TiRh2 (Cmmm), (100) surface, 7.6 Å film
functional: rev-vdW-DF2
WF: 4.75 eV

Ta2NbRu2Cu (P4mm)
functional: DFT-HSE06
remark: doubtful: it includes the strain energy of another functional's geometry
formation energy per atom: -0.25 eV/atom

ZnCdMg2O4 (#6), v(O)^0 (site 6 of 8), 64-atom cell
functional: DFT-HSE06
calculated largest energy gap near the Fermi level: 1.884 eV
calculated energy separation between the highest filled and lowest empty states: 1.884 eV

Mo3TaSe7Te (#1), P(Se) (site 1 of 7), 1 in 14
functional: GAM
remark: doubtful: it includes the strain energy of another functional's geometry
substitution energy E_sub: 1.03 eV